According to r2SCAN+rVV10, a surface Cu atom (bonded to 9 Cu, and to Al of the adsorbate; level with the adsorbate-free surface's top heavy atom; one of 2 alike) beside intact adsorbed AlMe3 on bare Cu(111) slab (adsorption density 1.14 nm⁻²) has a shortest Cu–Cu bond length of 2.49 Å, a maximum bond distance r_max(Cu–Cu) of 2.56 Å and a copper–aluminum bond distance to the adsorbate of 2.62 Å.